Within r2SCAN+rVV10, a C atom (in C2H5; bonded to 3 H and C) of the adsorbed product of the step ZnEt2 → ZnEt* + Et* on adsorbate-free Ru(0001) (coverage = 0.99/nm2) (remark: the product may have lower forms) is found to have a bond length C-H of 1.09 Å, a bond length C-C of 1.54 Å and a height above the adsorbate-free surface's top heavy atom of 3.0 Å.
A C atom (in a molecule with no bond to the surface; bonded to H and 2 N) of intact adsorbed imidazole on OH-terminated α-cristobalite SiO2(101) bearing 4.9 single Si–OH groups per square nanometer (coverage = 0.61/nm2) was studied in r2SCAN+rVV10, where its bond length C-H equals 1.08 Å, its shortest bond length C-N equals 1.32 Å, its longest bond length C-N equals 1.35 Å and its height above the adsorbate-free surface's top heavy atom equals 1.3 Å.